Simulation summary

compound  system  functional  remark  shortest bond length Ru-Al [Å]  longest bond length Ru-Al [Å]  shortest bond length Ru-Ru [Å]  longest bond length Ru-Ru [Å]  bond length Ru-F (to the adsorbate) [Å]
bare RuAl(110)  surface Ru atom (bonded to 6 Al and 4 Ru, and to F of the adsorbate; 0.1 Å above the adsorbate-free surface's top heavy atom) beside reacted SiMe3F (split into C2H6FSi (on Ru) and CH3 (on Ru)), coverage 1.00 per nm²  r2SCAN+rVV10  other products may be lower  2.57  2.60  3.00  3.04  2.26